Simulation summary

Crystal & Space group & Functional & Result \\
\hline
IrSr$_3$O$_6$ & R$\bar{3}$ & r2SCAN & volume per atom 16 Å³/atom \\
BaGaAlTe4 & P4/nbm & r2SCAN+rVV10 & percent expansion of the a axis for 1% volume expansion 0.40; percent c-axis strain at 1% volumetric strain 0.20 \\